With r2SCAN+rVV10, we obtain for MoO₂Cl₂/Ag(111), clean surface (coverage 0.87 per nm², intact) a shortest bond length between an Mo atom of the adsorbate and an Ag atom of the surface of 2.85 Å, a shortest bond length between an Cl atom of the adsorbate and an Ag atom of the surface of 2.71 Å, a shortest bond length between an O atom of the adsorbate and an Ag atom of the surface of 2.38 Å, a largest change in Mo-Cl bond length on adsorption of 0.344 Å and a largest change in Mo-O bond length on adsorption of 0.049 Å.